[TPSS] TaCrP8 in C2: electronic density of states near the Fermi level (within about 0.2 eV) = 0.251 states/eV per atom
[PET-MAD-S 1.6 (machine-learned potential)] zirconium monosilicide in F-43m: structural energy difference relative to the Pnma form = 1426 meV atom⁻¹
[DFT-PBE] GeHf2N4 in P2_1/m: calculated minimum direct band gap = 1.453 eV
[SCAN] TaReSe3Te in P3m1, at 6 GPa: magnetic moment = 0.0 Bohr magnetons per atom
[DFT-PBE] Li3AuO in Pm-3m: E_f = -1.2 eV/atom
[DFT-PBE] Si2GeO6 in C222, +2% (001) biaxial strain (remark: doubtful): mh* (harmonic average over directions) = 2.870 m0
[DFT-PBEsol] Sr2TiNbO6 in P4/mmm, under +4.5% shear between [110] and [001]: electronic density of states near the Fermi level (within about 0.2 eV) = 0.189 states/eV per atom, E_strain = 6.792 meV atom⁻¹, shear component of the stress tensor = 3.907 GPa
[vdW-DF] NbWO5 in I4mm: E_f = -2.4 eV/atom